DFT results

Q: What does transition-state theory on ωB97M-V//r²SCAN+rVV10 give for the reaction O-[C3H9Si]* + Hf(NO3)4 → O-Hf(NO3)3* + [C3H9Si]NO3 at a full inhibitor layer of (dimethylamino)trimethylsilane (bound by SiMe3(NMe2) + H* → SiC3H9* + C2H7N; 2.5 per nm²), less one molecule per cell, on a-HfO2 with a surface OH coverage of 6.7 per nm² (1.19 nm² cell, gas at 10 Pa) (remark: not checked against measurements; one patch of a glass that a learned potential made; with estimated vibrations)?
A: The log10 of the rate constant of the reaction from the adsorbed state in s⁻¹ (250 °C) is -7.4.